Crystal, System, Theory, Remark, Result
α-cristobalite SiO₂(101) surface with 2.4 trimethylsiloxy and 2.4 OH groups per nm², "band of the umbrella of CH3 bonded to Si (3 modes per cell) at the reacting site before the step O-H* + HfCl4 → O-HfCl3* + HCl, 1.6 nm² cell", rev-vdW-DF2, not checked against measurements; one of several forms of this termination, IIR per cell (E ⊥ surface) 1.3 km/mol
"hydroxylated m-HfO₂(1̄11) (2.3 terminal OH nm⁻², 2.3 bridging OH nm⁻²)", "reaction O-H* + ZrBr4 → O-ZrBr3* + HBr (first ligand exchange), 1.31 nm² cell", HSE06-D3(BJ)//r2SCAN+rVV10, r2SCAN+rVV10 missed its lab check on barriers; a barrierless path may exist; a higher saddle may lie on the way; a lower path may exist; other bonds change too, transition-state energy above the adsorbed reactants 1.49 eV; energy of the transition state with respect to the infinitely separated reactants -1.95 eV; E(TS) − E(adsorbed products) 0.32 eV